According to r2SCAN+rVV10, Ta_2 on NH-terminated TiN(111), NH filling every site of the next N layer (lowest-energy isomer located, incl. any surface reaction) (remark: it reacts with the surface, and a lower structure may well be missing; an idealized termination) has a Q_Bader of the cluster of 4.41 e, a net spin magnetization of the cluster by Hirshfeld partitioning of 0.0 Bohr magnetons and an adhesion energy from a single-point free-cluster reference at the supported geometry (positive if bound) of 14.82 eV.